Simulation summary

V3SeBr7 (Cm); r2SCAN+U+rVV10; largest atomic moment: 1.87 μB; magnetisation: 0.00 T; lead of parallel spins over the best other order: -4 meV per magnetic atom
Fe2Si3 (P-4c2); DFT (r2SCAN); largest atomic moment: 0.56 μB; magnetisation: 0.00 T
Fr2NaMnO4 (P21/m); r2SCAN+U (remark: the magnetic order is undecided); largest atomic moment: 1.55 μB; magnetisation: 0.15 T; lead of parallel spins over the best other order: 0.0 meV per magnetic atom
Na2Hg3F12 (C2/m); DFT (r2SCAN); largest atomic moment: 0.33 μB; magnetisation: 0.00 T; lead of parallel spins over the best other order: -2 meV per magnetic atom
BeCr12GeO21 (R3); hybrid DFT (HSE06); largest atomic moment: 2.42 μB; magnetisation: 0.00 T; lead of parallel spins over the best other order: -36 meV per magnetic atom
Mn2Si3 (P-4c2); DFT (r2SCAN); largest atomic moment: 2.45 μB; magnetisation: 0.37 T; size of the spin polarisation at Fermi level: 100 %; lead of parallel spins over the best other order: 18 meV per magnetic atom
CuNiF5 (Cc); r2SCAN+U; largest atomic moment: 1.66 μB; magnetisation: 0.00 T; lead of parallel spins over the best other order: -55 meV per magnetic atom
K2CuFeCl6 (P4/mnc); r2SCAN+rVV10; largest atomic moment: 3.83 μB; magnetisation: 0.00 T; lead of parallel spins over the best other order: -67 meV per magnetic atom
La2Ru2Cd (P4/mbm); DFT (r2SCAN); largest atomic moment: 0.33 μB; magnetisation: 0.07 T; size of the spin polarisation at Fermi level: 21 %; lead of parallel spins over the best other order: 1.6 meV per magnetic atom
Sr3PuN4 (Fmm2); DFT (r2SCAN); largest atomic moment: 2.10 μB; magnetisation: 0.17 T; lead of parallel spins over the best other order: 2 meV per magnetic atom
ZrCu (Pm-3m); DFT (r2SCAN); largest atomic moment: 0.41 μB; magnetisation: 0.26 T; size of the spin polarisation at Fermi level: 3 %; lead of parallel spins over the best other order: 13 meV per magnetic atom
Ce2Fe15Ga2 (R-3m); DFT (r2SCAN); largest atomic moment: 2.83 μB; magnetisation: 1.54 T; size of the spin polarisation at Fermi level: 56 %
MnGeTe2 (P4/nmm); r2SCAN+rVV10; largest atomic moment: 4.13 μB; magnetisation: 0.00 T; lead of parallel spins over the best other order: -406 meV per magnetic atom
Fe5CoP2 (P1); DFT (r2SCAN); largest atomic moment: 2.77 μB; magnetisation: 1.66 T; size of the spin polarisation at Fermi level: 52 %; lead of parallel spins over the best other order: 26.9 meV per magnetic atom
NaLiCu2F6 (Pc); DFT (r2SCAN); largest atomic moment: 0.75 μB; magnetisation: 0.00 T; lead of parallel spins over the best other order: -19.7 meV per magnetic atom
chromium mononitride (CrN) (R-3m); DFT-PBE; largest atomic moment: 0.10 μB; magnetisation: 0.06 T; size of the spin polarisation at Fermi level: 4 %; lead of parallel spins over the best other order: 0.0 meV per magnetic atom [measured: CrN (orthorhombic, Pnma): ordered moment 2.4 μB (for Cr)]
CaMn2Al2 (Immm); DFT (r2SCAN); largest atomic moment: 3.89 μB; magnetisation: 0.00 T; size of the spin polarisation at Fermi level: 0.0 %; lead of parallel spins over the best other order: -114.4 meV per magnetic atom
LiFeP (P4/nmm); DFT (r2SCAN); largest atomic moment: 2.37 μB; magnetisation: 0.00 T; size of the spin polarisation at Fermi level: 0.0 %; lead of parallel spins over the best other order: -168 meV per magnetic atom
EuAl2H8 (I-4); DFT (r2SCAN); largest atomic moment: 6.67 μB; magnetisation: 0.59 T; lead of parallel spins over the best other order: 1 meV per magnetic atom
La2MgTiAl2 (C2/m); DFT (r2SCAN); largest atomic moment: 1.34 μB; magnetisation: 0.00 T; size of the spin polarisation at Fermi level: 0.0 %; lead of parallel spins over the best other order: -48 meV per magnetic atom
CuCdO2 (C2); DFT (r2SCAN); largest atomic moment: 0.53 μB; magnetisation: 0.00 T; lead of parallel spins over the best other order: -98.5 meV per magnetic atom
Co2Ni (R-3m); DFT (r2SCAN); largest atomic moment: 1.92 μB; magnetisation: 1.57 T; size of the spin polarisation at Fermi level: 56 %; lead of parallel spins over the best other order: 69 meV per magnetic atom
CsCo2F7 (Pbam); DFT (r2SCAN); largest atomic moment: 3.02 μB; magnetisation: 0.00 T
SrMnF5 (Immm); r2SCAN+U; largest atomic moment: 3.25 μB; magnetisation: 0.00 T; lead of parallel spins over the best other order: -27 meV per magnetic atom
V3O2F4 (P41212); r2SCAN+rVV10; largest atomic moment: 1.81 μB; magnetisation: 0.81 T; lead of parallel spins over the best other order: 77 meV per magnetic atom
Pa2Ru3Os2B4 (Fmmm); DFT (r2SCAN) (remark: the magnetic order is undecided); largest atomic moment: 0.43 μB; magnetisation: 0.00 T; size of the spin polarisation at Fermi level: 0.0 %; lead of parallel spins over the best other order: -0.4 meV per magnetic atom
BaMnS3 (P63/mmc); r2SCAN+rVV10; largest atomic moment: 2.88 μB; magnetisation: 0.00 T; lead of parallel spins over the best other order: -52.9 meV per magnetic atom
LiMgTiRuO6 (R3); DFT (r2SCAN); largest atomic moment: 1.46 μB; magnetisation: 0.00 T; lead of parallel spins over the best other order: -42 meV per magnetic atom
KCoS2 (I-4m2); r2SCAN+rVV10; largest atomic moment: 2.20 μB; magnetisation: 0.01 T; size of the spin polarisation at Fermi level: 0.0 %
TlCu2PtO4 (I4/mmm); r2SCAN+rVV10; largest atomic moment: 0.49 μB; magnetisation: 0.00 T; size of the spin polarisation at Fermi level: 0.0 %; lead of parallel spins over the best other order: -61 meV per magnetic atom
MoPoCl2 (Cm); r2SCAN+U+rVV10; largest atomic moment: 2.24 μB; magnetisation: 0.00 T; lead of parallel spins over the best other order: -48.4 meV per magnetic atom
Fe2Hf3Ta2O13 (C2/m); DFT-PBE; largest atomic moment: 3.29 μB; magnetisation: 0.00 T; lead of parallel spins over the best other order: -35 meV per magnetic atom